Simulation summary

Rb₂FeSi₃O₉ (P-1) | r²SCAN+U (remark: the magnetic order is undecided) | largest atomic magnetic moment: 3.55 Bohr magnetons | saturation magnetization: 0.23 T | energy change from FM to the most stable non-FM ordering: 0.0 meV per magnetic atom
Ag4Si5O12 (I-4) | DFT (r2SCAN) | bulk elastic modulus: 28 GPa
La₃AlO₆ (Cmc2₁) | hybrid DFT (HSE06) | computed energy band gap: 5.82 eV
(211) Ni₇O₈ surface (Fm-3m) | DFT (r2SCAN) | surface energy per unit area: 1.94 J/m2
BaLaTiN₃ (C2/c) | hybrid DFT (HSE06) | computed energy band gap: 2.66 eV
Lu₂Mg₇Sn (P4/mmm) | DFT (r2SCAN) | bulk elastic modulus: 43 GPa
KTe₂ (I4/mcm) | DFT (r2SCAN) | G: 9.4 GPa | elastic modulus (E): 24.4 GPa
Zn₂NiRe₂TeO₁₄ (P-31c) | HSEsol | computed energy band gap: 2.98 eV
Bi2TeS2 (R-3m) | HSE06+D3 | formation energy from the elements: -0.24 eV per atom
Mg₃B₂N₄ (Ccce) | hybrid DFT (HSE06) | computed energy band gap: 3.86 eV
Ba4Mn4(P2NO6)(P2O7)3 (P1) | r²SCAN+U (remark: the magnetic order is undecided) | largest atomic magnetic moment: 4.20 Bohr magnetons | energy change from FM to the most stable non-FM ordering: -1.3 meV per magnetic atom
(111) Rb₂Ta₂MoTeO₁₂ surface (C2) | DFT (r2SCAN) | surface energy per unit area: 0.88 J/m2
BaAg₂SiTe₄ (I-42m) | HSEsol | magnetic moment: 0.00 μ_B/atom
SrTiSiO₅ (C2/c) | DFT (r2SCAN) | magnetic moment: 0.00 μ_B/atom
(01-1) CuV₂O₆ surface (P-1) | DFT (r2SCAN) | surface energy per unit area: 0.44 J/m2
Sc2(CN2)3 (R-3c) | a calculation of effective masses (r²SCAN on HSE06's structure, without spin-orbit coupling) | splitting between the top two valence bands at the VBM: 0.07 eV
BaSn(PO4)2 (C2/m) | DFT (r2SCAN) | formation energy from the elements: -2.59 eV per atom
InTiTe₂ (R-3m) | r²SCAN+rVV10 | density ρ: 6.30 g/cm3 | ΔE vs. competing phases: 84 meV per atom | energy of cohesion: 3.72 eV per atom | density of states at the Fermi energy: 0.12 per eV per atom
Sr2As7I (P21/m), (100) surface | DFT (r2SCAN) | surface energy per unit area: 0.22 J/m2
InAl₂N₃ (P6₁) | hybrid DFT (HSE06) | computed direct band gap: 3.20 eV | computed band gap including spin-orbit coupling: 3.20 eV
Bi₃SbS₆ (Pmc2₁) | r²SCAN+rVV10 | average volume per atom: 25.0 Å³/atom
TiSeS (P2₁/m) | r²SCAN+rVV10 | bulk elastic modulus: 37 GPa
CsVO₂ (P2₁2₁2₁) | r²SCAN+U | largest atomic magnetic moment: 1.36 Bohr magnetons | saturation magnetization: 0.00 T | energy change from FM to the most stable non-FM ordering: -15 meV per magnetic atom
Cs2HgSe2 (Pbam) | r²SCAN+rVV10 | magnetic moment: 0.00 μ_B/atom